Simulation summary

CuPt-ordered GaP$_{0.5}$As$_{0.5}$ (No. 160) by GFN1-xTB (tight binding) -> lowest optical-branch frequency at the BZ center (negative for an imaginary mode) 58.88 cm⁻¹